DFT results

1. amorphous InGaZnO4 (cooled at 270 K/ps), Zn atom (bonded to 4 O; to 5 O without the defect; 3.14 Å from the defect) at interstitial H (charge -1; as H on metal; nearest metals Zn at 1.6 Å, Zn at 2.0 Å, In at 2.7 Å, Ga at 2.8 Å and Zn at 3.1 Å): r²SCAN (remark: such values missed their lab check; a learned potential made the glass; usually not the lowest form at this charge; includes a lasting rearrangement of the glass) C_Q(⁶⁷Zn) -25.7 MHz, EFG asymmetry parameter η 0.37
2. amorphous In-Ga-Zn oxide (In:Ga:Zn = 1:1:2), Zn atom (bonded to 4 O at 1.95 to 2.05 Å) (the higher in coupling of 2 such), defect-free, quenched sample 1: LAK on r2SCAN geometries (remark: such values missed their lab check; a learned potential made the glass) C_Q(⁶⁷Zn) 15.9 MHz
3. amorphous oxide with a metal composition of In:Ga:Zn = 2:1:1, Zn atom (bonded to 3 O; to 5 O without the defect; 2.40 Å from the defect) at an O vacancy holding one H (charge -1; as H on metal; the missing O was bonded to 2 Ga and 1 Zn; nearest metals Ga at 1.7 Å, Ga at 1.9 Å, Zn at 2.4 Å, Ga at 2.6 Å and Ga at 3.7 Å): LAK on r2SCAN geometries (remark: such values missed their lab check; a learned potential made the glass; the structure isn't a minimum in HSE06; metals trap two of the electrons, and in HSE06 such forms are almost never as stable as charge +1) C_Q(⁶⁷Zn) -24.9 MHz
4. amorphous oxide of In and Zn in the atomic ratio 1:3, Zn atom (bonded to 4 O at 1.92 to 2.03 Å) (the lower in coupling of 2 such), quenched structure 3, no defects: r²SCAN (remark: such values missed their lab check; a learned potential made the glass) C_Q(⁶⁷Zn) 21.3 MHz, EFG asymmetry parameter η 0.32